Simulation summary

## WMoSTe2Se in Pm
RPA@r²SCAN results
enthalpy of mixing ΔH_mix from the Pm end members WMoSSe3 and WMoSTe3: 4.467 meV/atom